α-cristobalite SiO2(101) with 4.9 single silanols per nm², band of the bend of OH bonded to Si (mixed with the Si-O stretch of OH bonded to Si; motion of the slab's own bonds; the higher in wavenumber of 2 such; 2 modes per cell) at the reacting site before the step O-SiMe3* + ZrCl4 → O-ZrCl3* + SiMe3Cl (earlier: SiMe3(NMe2) binds at O-H and loses NMe2 as HNMe2), 1.6 nm² cell / rev-vdW-DF2 (remark: such values missed their lab check in r2SCAN+rVV10) / harmonic wavenumber (intensity-weighted mean) 965 cm-1